Computed values

α-cristobalite SiO2(101) with 4.9 single silanols per nm², band of the O-C stretch of CH3 bonded to O (the 2nd highest in wavenumber of 3 such; one mode per cell) at the reacting site after the step O-H* + Hf(OMe)4 → O-Hf(OMe)3* + MeOH, 1.6 nm² cell; PBEsol (remark: the product may have lower forms); mean length of the stretching bonds 1.413 Å
Ti(NH3)F3(ads) → TiF3(ads) + NH3(ads) on mixed-terminated (N/Ti) TiN(100); RPBE//rev-vdW-DF2 (remark: this method puts whole depositions too far uphill); reaction energy (each species adsorbed separately) 0.31 eV
amorphous mixed oxide of indium, gallium and zinc in the atomic proportions 3:1:2, O atom (bonded to 3 In and 1 Zn; 3.56 Å from the defect) at interstitial H (charge -1; as a hydroxyl; nearest metals In at 2.6 Å, In at 2.6 Å, Ga at 2.7 Å, Zn at 2.8 Å and In at 3.1 Å); LAK on r2SCAN geometries (remark: such values missed their lab check; a learned potential made the glass; it may ionize in a larger cell; metals trap two of the electrons, and in HSE06 such forms are almost never as stable as charge +1); quadrupole coupling C_Q of ¹⁷O 2.18 MHz
Mo(OH)Cl3* + H* → MoCl3* + H2O* on Mo(110); harmonic transition-state theory on RPBE//rev-vdW-DF2 (remark: only an estimate, as no saddle converged; further bonds break past the saddle); log10 of the forward rate constant in s⁻¹ (200 °C, per site at unit coverages) -5.5; log10 of the forward rate constant in s⁻¹ (300 °C, per site at unit coverages) -2.0; log10 of the forward rate constant in s⁻¹ (400 °C, per site at unit coverages) 0.5; log10 of the backward rate constant in s⁻¹ (300 °C, per site at unit coverages) 10.2
β-Si3N4(0001) surface with 6.0 NH2/nm² and 6.0 NH/nm², reaction N-H* + AlMe2Cl → N-AlMeCl* + CH4 (first ligand exchange), A = 1.50 nm² per surface cell; r2SCAN+rVV10; H-C distance at the transition state (a bond that the reaction forms) 1.43 Å; Al-N distance at the transition state (a bond that the reaction forms) 1.87 Å; N-H distance at the transition state (a bond that the reaction breaks) 1.36 Å; Al-C distance at the transition state (a bond that the reaction breaks) 2.15 Å; lower bound on the transition state's imaginary frequency 1385 cm-1
reaction Mo((CH3)3CN)2* → Mo(CH3C(CH2)(CH3)N)((CH3)3CN)* + H* on Mo/N-terminated β-Mo2N(001); harmonic transition-state theory on rev-vdW-DF2 (remark: this method missed its lab check on barriers; the program warned about an electronic state); log10 of the forward rate constant in s⁻¹ (200 °C) 5.1; log10 of the forward rate constant in s⁻¹ (300 °C) 6.4; log10 of the forward rate constant in s⁻¹ (400 °C) 7.4; log10 of the backward rate constant in s⁻¹ (300 °C, per site at unit coverages) 5.3
added Ir atom in a-Ru46W28N26, largest interstitial voids as initial sites, relaxed, arithmetic mean over sites; PBEsol on r2SCAN geometries (remark: the same calculation in r2SCAN missed its lab check; a learned potential made the glass; some hops don't start from their lowest state; single hops understate the barrier to diffusion); barrier of the easiest single hop 1.36 eV; solution energy at the easiest hop's saddle (against bulk Ir) 2.20 eV
monoclinic (P21/c) HfO2 with Pb on 6.25% of the cation sites and compensating vacancies on 3.12% of the O sites, stress-free, one quasi-random Hf30Pb2O62 cell; HSE06 (remark: not checked against measurements); mean optical permittivity 4.40
pair of neutral Se and Re atoms in vacuum, energies in the center-of-mass system, classical scattering by the repulsive branch of the lowest state identified; scalar-relativistic ωB97M-V (remark: not checked against measurements); momentum-transfer cross section (at 100 eV) 4.79 Å²; momentum-transfer cross section (at 300 eV) 3.10 Å²; momentum-transfer cross section (at 1000 eV) 1.74 Å²; momentum-transfer cross section (at 3000 eV) 0.975 Å²
reactant complex of the gas-phase protolysis MoCp(CO)2(NO) + HCOOH → Mo(HCOO)(CO)2(NO) + CpH, total electron spin 0; PBE0-D3(BJ)//ωB97X-D3(BJ) (remark: not checked against measurements); enthalpy at 298 K relative to the separated reactants -26.6 kJ/mol
uptake of one C6H8O7 molecule by [Ti(OH)4(H2O)2](aq) to produce [Ti(C6H5O7)(OH)(H2O)2](aq) with loss of 3 H2O, ligand, in any protonation state: citrate; r2SCAN-D4/SMD//B3LYP-D4 with 12 explicit outer waters (remark: not checked against measurements, and ωB97M-V/SMD's mean absolute error on binding constants is 1.8 log units); log10 of the equilibrium constant at 25 °C 12.5
bare Ru(0001), C atom (bonded to 3 H and C) of intact adsorbed RuCpEt(CO)2, coverage 0.99 per nm²; r2SCAN+rVV10 (remark: at best metastable, as a reacted form is lower); shortest bond length C-H 1.09 Å; longest bond length C-H 1.10 Å; bond length C-C 1.51 Å; height above the adsorbate-free surface's top heavy atom 4.5 Å